First-principles data

| Compound | Space group | System | Functional | Remark | Result |
|---|---|---|---|---|---|
| monoclinic HfO2 | P21/c | Zr on Hf's site next to interstitial H, net spin 0 μB at charge +1 and 1 μB at charge 0 | DD-r2SCAN | one charge is never the lowest (negative U); from an extrapolated curve; such barriers missed their lab check, and real ones can be far lower | classical thermal barrier for electron capture from the 1D configuration-coordinate model, starting charge state +1 0.00 eV; E_b (Marcus), electron capture, q = +1 0.00 eV |
| sapphire (Al2O3) | - | point defect Sb_Al, overall spin moment 1 μB when the defect charge is +1, 0 μB when it is 0 | HISS | one charge is never the lowest (negative U); such barriers missed their lab check, and real ones can be far lower | classical thermal barrier for electron capture from the 1D configuration-coordinate model, starting charge state +1 1.23 eV; E_b (Marcus), electron capture, q = +1 1.41 eV; classical hole capture barrier at charge 0 from the configuration coordinate diagram 2.17 eV; Marcus barrier height for hole trapping at the defect with charge 0 1.49 eV |
| InGaZnO4 | P2/m | N on O's site, with its cations ordered, on the O site with 2 Ga + 2 Zn neighbours at a mean 1.99 Å, net spin 1 μB at charge +2 and 2 μB at charge +1, in a metastable form at charge +1 | HISS | one charge is never the lowest (negative U); from an extrapolated curve; such barriers missed their lab check, and real ones can be far lower | classical thermal barrier for electron capture from the 1D configuration-coordinate model, starting charge state +2 0.15 eV; E_b (Marcus), electron capture, q = +2 0.17 eV; Marcus barrier height for hole trapping at the defect with charge +1 1.72 eV |
| HfSiO4 | I4_1/amd, No. 141 | point defect V_Hf, overall spin moment 1 μB when the defect charge is -1, 0 μB when it is -2 | HSE06 | one charge is never the lowest (negative U); the carrier changes its orbital on the way; from an extrapolated curve; such barriers missed their lab check, and real ones can be far lower | classical hole capture barrier at charge -2 from the configuration coordinate diagram 0.04 eV |
| monoclinic ZrO2 | - | point defect Rh_Zr, overall spin moment 0 μB when the defect charge is -1, 1 μB when it is -2 | r2SCAN | one charge is never the lowest (negative U); the carrier changes its orbital on the way; the host also self-traps holes; such barriers missed their lab check, and real ones can be far lower | classical hole capture barrier at charge -2 from the configuration coordinate diagram 1.12 eV; Marcus barrier height for hole trapping at the defect with charge -2 1.08 eV |
| wurtzite AlN | P63mc | vacancy of N, net spin 0 μB at charge -1 and 1 μB at charge -2 | r2SCAN | the spin is unsure; a lower electronic state was found; the carrier changes its orbital on the way; a real capture probably passes through an excited state; from an extrapolated curve; such barriers missed their lab check, and real ones can be far lower | classical thermal barrier for electron capture from the 1D configuration-coordinate model, starting charge state -1 0.22 eV |
| GaN | - | point defect O_i, overall spin moment 1 μB when the defect charge is +1, 0 μB when it is 0 | r2SCAN | the same atoms are lower as another defect; from an extrapolated curve; such barriers missed their lab check, and real ones can be far lower | classical hole capture barrier at charge 0 from the configuration coordinate diagram 0.07 eV; Marcus barrier height for hole trapping at the defect with charge 0 0.03 eV |
| monoclinic Ga2O3 | - | Tc on Ga's site, on the Ga site with 6 O neighbours at a mean 2.00 Å, net spin 2 μB at charge +2 and 3 μB at charge +1 | HISS | the carrier changes its orbital on the way; such barriers missed their lab check, and real ones can be far lower | classical thermal barrier for electron capture from the 1D configuration-coordinate model, starting charge state +2 2.07 eV; E_b (Marcus), electron capture, q = +2 2.39 eV |
| alpha-quartz SiO2 | P3221 | vacancy of Si, net spin 0 μB at charge 0 and 1 μB at charge -1, in a metastable form at charge -1 | HSE06 | a lower electronic state was found; one charge is never the lowest (negative U); one vibration describes it poorly; such barriers missed their lab check, and real ones can be far lower | classical hole capture barrier at charge -1 from the configuration coordinate diagram 0.21 eV |
| zinc-blende Si0.5Ge0.5 | - | point defect V_Si, chemically ordered alloy, total spin moment of 2 μ_B in the -2 charge state and 1 μ_B in the -3 charge state | DD-r2SCAN | the spin is unsure; from an extrapolated curve; such barriers missed their lab check, and real ones can be far lower | classical hole capture barrier at charge -3 from the configuration coordinate diagram 2.30 eV |
| bixbyite In2O3 | - | point defect S_O, M_tot = 0 μ_B at q = +4, M_tot = 1 μ_B at q = +3, metastable state at q = +4 | HISS | the same atoms are lower as another defect; a lower electronic state was found; one charge is never the lowest (negative U); one vibration describes it poorly; from an extrapolated curve; such barriers missed their lab check, and real ones can be far lower | classical thermal barrier for electron capture from the 1D configuration-coordinate model, starting charge state +4 0.15 eV; E_b (Marcus), electron capture, q = +4 0.02 eV |
| β-Si3N4 | P6_3/m, No. 176 | point defect Mn_Si, overall spin moment 2 μB when the defect charge is +1, 3 μB when it is 0 | HSE06 | such barriers missed their lab check, and real ones can be far lower | classical hole capture barrier at charge 0 from the configuration coordinate diagram 0.01 eV; Marcus barrier height for hole trapping at the defect with charge 0 0.01 eV |
| HfZrO4 | Pc | Pt on Hf's site, net spin 1 μB at charge -1 and 0 μB at charge -2, in a metastable form at charge -2 | DD-r2SCAN | one vibration describes it poorly; the host also self-traps holes; such barriers missed their lab check, and real ones can be far lower | classical hole capture barrier at charge -2 from the configuration coordinate diagram 1.83 eV; Marcus barrier height for hole trapping at the defect with charge -2 0.68 eV |
| 4H-SiC | - | point defect Ag_i, M_tot = 1 μ_B at q = 0, M_tot = 0 μ_B at q = -1, metastable state at q = 0 | DD-r2SCAN | one charge is never the lowest (negative U); from an extrapolated curve; such barriers missed their lab check, and real ones can be far lower | classical hole capture barrier at charge -1 from the configuration coordinate diagram 2.09 eV |
| Si | - | point defect W_i, overall spin moment 1 μB when the defect charge is +1, 0 μB when it is 0 | DD-r2SCAN | from an extrapolated curve; such barriers missed their lab check, and real ones can be far lower | classical hole capture barrier at charge 0 from the configuration coordinate diagram 0.21 eV |